First-principles data

We ran HSE06-D3(BJ) on r²SCAN+rVV10 geometries on a bilayer of GaSe-type GaInS2 (S-In-Ga-S from the bottom) on SnS2 in AbC BaaB stacking (bottom-up stacking notation, uppercase anions, strained into a commensurate 1×1 cell) (remark: not checked against measurements; sensitive to the layer spacing, which this method didn't relax) and found that its energy relative to AbC AccA stacking is 7.15 meV per unit cell.
We ran rev-vdW-DF2 on an antiparallel bilayer of GaSe-type InS on ZrSe2 midway between AbC AccA and AbC BaaB stacking (bottom-up stacking notation, uppercase anions, strained into a commensurate 1×1 cell) (remark: not checked against measurements; sensitive to the choice of valence shells) and found that its energy relative to AbC AccA stacking is 21.37 meV per unit cell and its interlayer spacing d (between the facing atomic planes) is 3.119 Å.
We ran optB86b-vdW on a bilayer of GaSe-type Ga2SeTe (Te-Ga-Ga-Se from the bottom) on SnSe2 midway between AbC AccA and AbC BaaB stacking (bottom-up stacking notation, uppercase anions, strained into a commensurate 1×1 cell) (remark: not checked against measurements; rough, as the gap is nearly or fully closed; sensitive to the choice of valence shells) and found that its energy relative to AbC AccA stacking is 27.38 meV per unit cell and its interlayer spacing d (between the facing atomic planes) is 3.329 Å.
We ran HSE06-D3(BJ) on r²SCAN+rVV10 geometries on a bilayer of GaSe-type Ga2SSe (S-Ga-Ga-Se from the bottom) on HfS2 in AbC BaaB stacking (bottom-up stacking notation, uppercase anions, strained into a commensurate 1×1 cell) (remark: not checked against measurements; sensitive to the layer spacing, which this method didn't relax) and found that its energy relative to AbC AccA stacking is 10.25 meV per unit cell.
When an antiparallel bilayer of GaSe-type AlSe on ZrS2 with its upper layer shifted 5/6 of the cell's long diagonal from AbC CbbC stacking (stacking written bottom first, anion sites capitalized, strained to a common cell, AbC AccA stacking sits at 1/3) is calculated with r²SCAN+rVV10 (remark: not checked against measurements), the energy relative to AbC AccA stacking is 43.43 meV per unit cell, the interlayer spacing d (between the facing atomic planes) is 3.524 Å and the potential step ΔV (upper minus lower vacuum) is 116.7 mV.